Simulation summary

triclinic Cu₂InAlSe₃S (P1) / an optimally tuned hybrid (PBE-based) / short-range HFX fraction α_SR (tuned) 26.1 % / spatial spread of the Wannier orbital on which the hybrid functional is tuned 4.30 Å²
MgTiF6 (R-3) / r2SCAN+U+rVV10 / bulk modulus K 25 GPa